Q: What does rev-vdW-DF2 give for AlH(CH3)(ads) on (Al,Rh)-terminated RhAl(110) with CH3(ads) already present at 7.9 nm⁻² (1.01 nm² surface supercell) (remark: the surface itself rearranges; the layer rearranges into a higher form than its reference, and a lower one may exist)?
A: The shortest bond from adsorbate Al to surface Rh is 2.39 Å, the shortest bond from adsorbate Al to surface Al is 2.92 Å, the shortest bond from adsorbate H to surface Rh is 1.65 Å, the Al-C bond length within the adsorbate is 1.96 Å, the C-H bond length within the adsorbate is 1.10 Å and the Al-H bond length within the adsorbate is 1.89 Å.